First-principles data

compound  space group  theory  formation enthalpy [eV/atom]
KNi2O4  R-3m  r2SCAN meta-GGA  -1.2